Computed values

gallium zinc oxide (amorphous, 5 Ga per 1 Zn), O atom (bonded to 3 Ga; 3.56 Å from the defect) at interstitial H (charge -1; as H on metal; nearest metals Ga at 1.7 Å, Ga at 1.9 Å, Ga at 2.7 Å, Ga at 3.3 Å and Ga at 3.4 Å); LAK on r²SCAN geometries (remark: such values missed their lab check; a learned potential made the glass; usually not the lowest form at this charge); NQCC C_Q for ¹⁷O: 5.40 MHz